Computed values

Formula  Symmetry  System  Theory  Distance between Sb and its nearest neighbor F in the +3 charge state [angstrom]  off-center displacement of Sb (charge state +3) [angstrom]  Distance between Sb and its nearest neighbor F in the +2 charge state [angstrom]  off-center displacement of Sb (charge state +2) [angstrom]  Distance between Sb and its nearest neighbor F in the +1 charge state [angstrom]  off-center displacement of Sb (charge state +1) [angstrom]
rutile MgF2  P42/mnm  Sb on Mg's site  DFT-HSE06  1.88  0.01  2.02  0.01  2.14  0.14